Calculated properties

formula  space group  system  functional  remark  result
one O atom on free-standing monolayer h-BN with a four-atom hole (one N and its three neighbours) whose 6 rim atoms are replaced by O  -  -  RPBE-D3(0) on r²SCAN+rVV10 geometries  r2SCAN+rVV10 missed the one such barrier measured; the top is that of leaving the landing site, not of the opening itself; changing places with one of the sheet's atoms may be far easier; partly strain, at r2SCAN+rVV10's lattice constant  energy of the penetration transition state with respect to the isolated atom -0.06 eV; permeation transition-state energy relative to ½ O2 2.82 eV; E_TS for crossing the sheet vs an adatom on the pristine sheet 1.55 eV
aqueous cleavage of the Ge-Ge bond of GeH-Ge at a corner of a ten-atom cage cut from germanium and capped with H, as on a (111) face (a cluster model of germanium) by HF  -  explicit solvation by 3 extra waters, 1 molar etchant, dissociative channel  LC-ωPBE-D3(BJ)/SMD//B3LYP-D4  this method missed its lab check  Gibbs free energy of the reactant complex relative to the separated reactants at 25 °C 22.9 kJ/mol; Gibbs energy of the first transition state relative to the separated reactants (Ge-Ge breaks and H transfer, 25 °C) 178.1 kJ/mol; relative Gibbs free energy of the intermediate at 25 °C (bond broken and not replaced, separated reactants = 0) 157.0 kJ/mol; relative free energy of TS2 at 25 °C (Ge-F bond formation, separated reactants taken as zero) 178.7 kJ/mol; relative Gibbs energy of the post-reaction complex (25 °C, separated reactants as zero) 48.6 kJ/mol
surface obtained by adding 14.5 O atoms per nm² to bare Al(111)  -  recoil ejection of Al from the surface, outward normal kick of 10.19 eV, Al site with 9 Al-Al and 3 Al-O bonds to the surface, 0.72 Å down from the uppermost atom, 0.83 nm² surface cell at 0 K, one trajectory  r²SCAN molecular dynamics  -  height of the Al atom above its initial position at 53.35 fs 3.57 Å; height of the Al atom above its initial position at 64.4 fs 4.01 Å; height of the Al atom above its initial position at 81 fs 4.53 Å; height of the Al atom above its initial position at 102 fs 5.04 Å
CHOH(ads) → COH(ads) + H(ads) on Al-terminated Ni2Al3(10-11)  -  -  harmonic transition-state theory on RPBE//rev-vdW-DF2  -  log10 of the forward rate constant in s⁻¹ at 200 °C -0.2; log10 of the forward rate constant in s⁻¹ at 300 °C 2.3; log10 of the forward rate constant in s⁻¹ at 400 °C 4.0; log10 of the reverse rate constant in s⁻¹ at 300 °C, per site at unit coverages 0.7
HfZrO4  Pc, #7  H_i-Sr_Hf pair, ferroelectric orthorhombic phase with alternating (001) planes of Hf and Zr, q = -1  r2SCAN  such values missed their lab check, which had only other elements  Zr 3d binding energy shift relative to defect-free bulk in the initial-state approximation (single atom 2.7 Å from the defect centre) -0.16 eV; Hf 4f binding energy shift relative to defect-free bulk in the initial-state approximation (single atom 3.0 Å from the defect centre) -0.04 eV; Zr 3d binding energy shift relative to defect-free bulk in the initial-state approximation (single atom 3.8 Å from the defect centre) -0.38 eV; Hf 4f binding energy shift relative to defect-free bulk in the initial-state approximation (single atom 4.1 Å from the defect centre) -0.14 eV
the reactant complex of the gas-phase abstraction RhH(CO)4 + CF3 → Rh(CO)4 + CHF3  -  doublet  ωB97M-V//ωB97X-D3(BJ)  not checked against measurements  enthalpy relative to the separated reactants at 298 K -2.8 kJ/mol
C2H4 adsorbed on Si-terminated PtSi(011) (axes b < a < c) carrying 15.8 preadsorbed Si per nm²  -  lateral cell area: 1.58 nm²  optB88-vdW//rev-vdW-DF2  the same calculation in rev-vdW-DF2 missed its lab check on clean surfaces; the surface itself rearranges; the layer rearranges into a higher form than its reference, and a lower one may exist; the search may have missed a lower arrangement of the layer  adsorption energy E_ads (negative = bound) -1.91 eV; adsorption energy difference from the bare surface (positive if weaker) -0.15 eV
CF3C(O)O adsorbed on Rh(100)  -  -  rev-vdW-DF2  this method missed its lab check  ΔE_form (ref. H2O(g), CH4(g), HF(g), H2(g)) 3.64 eV